| Formula | Symmetry | System | Functional | Remark | Result |
|---|---|---|---|---|---|
| GeSi$_{3}$ | P$\bar{4}$m2 | $\mathrm{V_{Ge}}$ center | HSE | - | ε(0/1-) − E$_{v}$ 0.71 eV; E$_{c}$ − ε(0/1-) 0.22 eV; ε(1-/2-) − E$_{v}$ 0.91 eV; E$_{c}$ − ε(1-/2-) 0.01 eV |
| barium magnesium phosphide BaMg$_{2}$P$_{2}$ | P$\bar{3}$m1 | $\mathrm{Mg_{Ba}}$ center | r2SCAN+rVV10 with HSE06 band edges | further charges may be stable | ε(2+/0) − E$_{v}$ 0.01 eV |
| Ba$_{4}$B$_{2}$ON$_{4}$ | Cmce | $\mathrm{Co_{Ba}}$ center, site 8f at 0 0.19 0.31 | r2SCAN with HSE06 band edges | - | ε(2+/1+) − E$_{v}$ 0.40 eV |
| BaCl$_{2}$·H$_{2}$O | Pnma | $\mathrm{O_{i}}$ center | r2SCAN with HSE06 band edges | - | ε(2+/1+) − E$_{v}$ 0.11 eV |
| beta-silver metavanadate | Cm | $\mathrm{C_{O}}$ center, site 2a at 0.43 0 0.85 | DD-RSH-CAM | - | ε(4+/3+) − E$_{v}$ 0.35 eV |
| hexagonal tungsten bronze-type aluminum fluoride | - | $\mathrm{Ge_{Al}}$ center, site 8d at 0.25 0.25 0 | r2SCAN with HSE06 band edges | further charges may be stable | ε(1+/1-) − E$_{v}$ 6.59 eV; E$_{c}$ − ε(1+/1-) 3.67 eV |
| pseudowollastonite (CaSiO3) | C2/c | O vacancy, site 8f at 0.15 0.15 0.19 | HSE | further charges may be stable | ε(2+/1+) − E$_{v}$ 2.45 eV; E$_{c}$ − ε(2+/1+) 4.09 eV |
| BaZrN2 | P4/nmm | interstitial N | r2SCAN with HSE06 band edges | further charges may be stable | ε(3+/2+) − E$_{v}$ 0.05 eV; E$_{c}$ − ε(3+/2+) 2.02 eV; ε(2+/1+) − E$_{v}$ 0.20 eV |
| Na2HfSi2O7 | P-1 | Nb on Hf's site | r2SCAN with HSE06 band edges | - | ε(1+/0) − E$_{v}$ 4.18 eV; E$_{c}$ − ε(1+/0) 2.29 eV; E$_{c}$ − ε(0/1-) 1.00 eV |
| m-zirconia | - | $\mathrm{Ca_{Zr}}$-$\mathrm{N_{O}}$ associate | r²SCAN | Ca_Zr–N_O(+5) may not be converged | ε(5+/3+) − E$_{v}$ -0.31 eV |
| skutterudite CoAs3 | Im-3 | interstitial H | HSE | - | ε(0/1-) − E$_{v}$ 0.56 eV; E$_{c}$ − ε(0/1-) 0.05 eV |
| MgCrO4 | Cmcm | O vacancy, site 8f at 0 0.25 0.04 | r2SCAN with HSE06 band edges | further charges may be stable | ε(1+/0) − E$_{v}$ 2.49 eV; E$_{c}$ − ε(1+/0) 1.30 eV |
| Zr$_{2}$SeS$_{3}$ | C2/m | $\mathrm{Se_{i}}$ center | HSE | further charges may be stable | ε(0/2-) − E$_{v}$ 1.18 eV; E$_{c}$ − ε(0/2-) 0.16 eV |
| tantalum platinum selenide Ta$_{2}$Pt$_{3}$Se$_{8}$ | Pbam | $\mathrm{Pt_{i}}$ center | HSE | further charges may be stable | ε(1+/0) − E$_{v}$ 0.54 eV; E$_{c}$ − ε(1+/0) 0.62 eV |
| AgCuCdSnSe$_{4}$ | I$\bar{4}$ | $\mathrm{Al_{Sn}}$ center | HSE | - | ε(0/1-) − E$_{v}$ 0.03 eV; E$_{c}$ − ε(0/1-) 0.58 eV |
| Al4B6O15 | R3 | interstitial B | r2SCAN with HSE06 band edges | further charges may be stable | ε(1-/2-) − E$_{v}$ 6.97 eV; E$_{c}$ − ε(1-/2-) 0.79 eV; ε(2-/3-) − E$_{v}$ 7.21 eV; E$_{c}$ − ε(2-/3-) 0.55 eV |